First-principles data

Within r2SCAN + SOC, Ag2CuBrCl2 in Cmc2_1 is found to have a VB spin splitting of 8 meV, an α (VB spin splitting) of 0.17 eV Å, a conduction-band spin splitting Δc of 0.00 meV and a coefficient α of the linear-in-k spin splitting in the conduction band of 0.14 eV Å.
CsRbCu2ZrSe4 in P2 was studied in r2SCAN + SOC, where its VB spin splitting equals 21 meV, its α (VB spin splitting) equals 0.13 eV Å, its conduction-band spin splitting Δc equals 0.00 meV and its coefficient α of the linear-in-k spin splitting in the conduction band equals 0.08 eV Å.